Simulation summary

O vacancy with added NH near the a-ZrO2/a-Al2O3 interface, 0.1 Å from interface 1 on the amorphous Al2O3 side | HISS (remark: one site in one model; the same calculation in HSE06 missed its lab check) | (+2/0) charge transition level above the VBM of amorphous ZrO2: 2.12 eV